Calculated properties

Formula; Space group; System; Theory; Remark; Electron affinity [eV]
BiTeI (bismuth telluroiodide); P3m1; 2D sheet, 3 monolayers; DFT (LDA); doubtful; 4.0